Simulation summary

PBEsol on r²SCAN geometries gives Sn on Zr's site in amorphous ZrB2 (mean over sites) (remark: not checked against measurements; a learned potential made the glass; some hops end in hardly any well; sites were chosen for an easy hop of the host's atom) a jump barrier into an adjacent zirconium vacancy of 0.76 eV.